Calculated properties

NiAuGa2Te4 [I-4] was studied in r2SCAN+rVV10, where its volume equals 28 Å³ per atom.
Within r²SCAN, Ni5Te [C2/m, No. 12] is found to have a volume of 12 Å³ per atom.